DFT results

HSE06 predicts that hexagonal Si3C(11-20) surface (P-6m2) (slab thickness = 8.5 Å) (remark: doubtful: it includes the strain energy of another functional's geometry) has a surface energy of 0.27 J/m². LDA gives Sn5Si6Ge (P1) a calculated band gap of 0.00 eV. vdW-DF2 gives a Ni dopant on a Fe site in rhombohedral Nb2Fe3Co (R-3m) (site fraction 1/12) a density of states within about 0.4 eV of the Fermi level of 1.298 states/eV per atom, a spin polarisation near the Fermi level of -1.41 % and a largest spin moment on one atom of 1.297 μB. PBEsol predicts that a (010) surface slab of TiV6Mo5 (approximately 13 Å thick, {110} in cubic notation, with manganese replacing the outermost vanadium) has a mean distance to the nearest neighbour of 2.526 Å, a height between the outermost atoms of 10.56 Å and a distance from a replaced site to the nearest atom of the rest of the film of 2.412 Å. r²SCAN predicts that a Sc dopant on a Pt site in L12 FePt3 (Pm-3m) (x_Sc = 8.33%) (remark: not the ground state) has a density of states within about 0.4 eV of the Fermi level of 0.665 states/eV per atom, a spin polarisation near the Fermi level of -39.69 %, a net spin moment of the cell of 16.9 μB and a largest spin moment on one atom of 3.486 μB. HSE06 predicts that cubic MgScZnIn(110) surface (F-43m) (slab thickness = 16.8 Å) has a work function of 4.15 eV. optB88-vdW predicts that tetragonal CuO (P42/mmc) has a density of states within about 0.4 eV of the Fermi level of 0.581 states/eV per atom. HSE06 gives a Cu dopant on a Cd site in triclinic CdGe2O5 (P-1) (site fraction 1/4) a calculated widest gap near the Fermi level of 3.645 eV, a calculated gap between filled and empty levels of 3.645 eV, a net spin moment of the cell of 1 μB and a largest spin moment on one atom of 0.783 μB. r2SCAN+SOC predicts that the (100) surface of Ta4Nb5 (I4/mmm) (19.7 Å film) (remark: doubtful: it includes the strain energy of another functional's geometry) has a surface energy of 2.59 J/m². mBEEF gives the (110) surface of Ta2MnFe (Fm-3m) (4.3 Å film) (remark: doubtful: it includes the strain energy of another functional's geometry) a surface energy of 2.66 J/m². PBE0 gives Hg substituting for Zn in Au2ZnAt4 (P-42m) (1 in 4) a calculated widest gap near the Fermi level of 1.604 eV and a calculated gap between filled and empty levels of 1.604 eV. mBEEF gives an Ir dopant on a Co site (8-fold site) in tetragonal Fe2Co3 (I4/mmm) (site fraction 1/15) (remark: doubtful: it includes the strain energy of another functional's geometry) a substitution energy of 0.15 eV. HISS gives the (001) surface of MgCdO2 (Pmmn) (12.8 Å film) (remark: doubtful: it includes the strain energy of another functional's geometry) a surface energy of 1.36 J/m². PBEsol gives Pt substituting for Co in ScNbCo4 (F-43m) (1 in 16) a substitution energy of -0.60 eV. r²SCAN predicts that a Pb dopant on an In site (4-fold site) in rhombohedral In2Ga2N3As (R3m) (site fraction 1/8) has a density of states within about 0.4 eV of the Fermi level of 0.116 states/eV per atom. LDA gives tetragonal Mg2Sc2Co(101) surface (I4/mmm) (slab thickness = 12.3 Å) (remark: doubtful: it includes the strain energy of another functional's geometry) a surface energy of 1.20 J/m².